Computed values

Task: estimate the HSE06 hybrid DFT result for a ruthenium-on-platinum substitution (Ru_Pt) (site 1 of 3) in La2Pt4CuSi3 (C222) (sublattice concentration 1/12).
Answer: substitution energy 0.18 eV

Task: estimate the SOGGA result for Ba2V2Ni2As3P (C2).
Answer: net moment 0.20 μB/atom

Task: estimate the DFT (PBEsol) result for a neutral gallium-on-aluminum antisite defect (Ga_Al) in ordered LaGa0.8Al0.2 (P4/mmm) (40 atoms per supercell).
Answer: density of states within about 0.4 eV of the Fermi level 0.674 states/eV per atom

Q: What does DFT (PBEsol) give for Sc2InAlN4(1 1 0) (P4/mmm) (film 4.4 angstroms in thickness)?
A: The surface energy is 1.08 J/m2.